crystal; symmetry; theory; shear modulus [GPa]; Young's modulus [GPa]
ThMg2Ca2Ge3O12; I-42d, #122; r2SCAN; 72; 183
YMg2Pd3; Cmmm; r2SCAN; 32; 87
Sc3Lu3Gd10O24; R3, #146; r2SCAN; 64; 168
AlGa2Nb; I4/mmm, #139; r2SCAN; 105; 250
Na2Zn11S12; P-4m2; r²SCAN+rVV10; 35; 90
B2Se3; Cc, #9; r2SCAN; 60; 140
V3O; C2/m; PBEsol; 113; 293
LaAlF6; R-3; r2SCAN; 50; 125
TaNb2N3; P-6m2; PBEsol; 235; 574
LaSbS3; P2_1/c, #14; r²SCAN+rVV10; 17; 43
Nb2TeSe3I4; P1, #1; r²SCAN+D4; 12; 29
Fe3B4; Immm, #71; r2SCAN; 163; 405
ordered Mg0.25Hg0.25Zn0.5Te; I-42m, #121; r²SCAN+rVV10; 18; 47
Ru6Nb7B8; Immm, #71; r2SCAN; 131; 338
AuNb2C; R-3m, #166; r2SCAN; 75; 200
Cu2Si5O11; P222_1, #17; r²SCAN+U+rVV10; 19; 48
Ba2Ge; Pnma, #62; r2SCAN; 12; 32
LaZr4(CN2)2N5; R3m; r2SCAN; 27; 78
AlCuK2As2; Ibam, #72; r²SCAN+rVV10; 20; 51
ordered Mg0.5Zn0.5Ga2Te4; P-4, #81; r2SCAN; 19; 48
Ti3GeSi5; C2, #5; r2SCAN; 124; 290
rock-salt SrSe; Fm-3m; r²SCAN+rVV10; 31; 76
Al8Mn5; C2/m, #12; r2SCAN; 87; 201
Ni5Lu; P6/mmm, #191; r2SCAN; 84; 217
MgCs2I2Br2; I4/mmm, #139; r2SCAN; 6; 15
ordered HfPtSn0.5Ge0.5; R3m, #160; r²SCAN+rVV10; 71; 186
LiB6C; Amm2, #38; r²SCAN+rVV10; 176; 406
Au3Lu3Sb4; I-43d, #220; PBEsol; 44; 115
Y2Ti3O7S2; Cmc21; r2SCAN; 53; 136
Hg2AgZr5; P4_2/mcm, #132; PBEsol; 54; 141
BiPb2Te3I; R3m, #160; r²SCAN+rVV10; 14; 35.5
In12FeGdSe21; P1, #1; r²SCAN+rVV10; 13; 35